With r2SCAN, we obtain for ZnO (P63mc) with Mo on 1.39% of the Zn sites (5.9×10²⁰ cm⁻³) (periodic array of neutral dopants, at the undoped r2SCAN lattice, site symmetry 3m, no spin-orbit coupling) (remark: not checked against measurements) a theoretical mean position of the majority-spin Mo d level in the band gap with respect to the valence band top of 0.82 eV, a theoretical minimum energy of the spin-majority Mo d level in the band gap, measured from the valence band maximum of 0.81 eV, a theoretical E_top of the majority-spin Mo d gap level − E_VBM of 0.82 eV, an occupation of the in-gap Mo d level in the majority-spin channel of 100 % and a PDOS weight on Mo of the majority-spin Mo-d in-gap state of 69 %.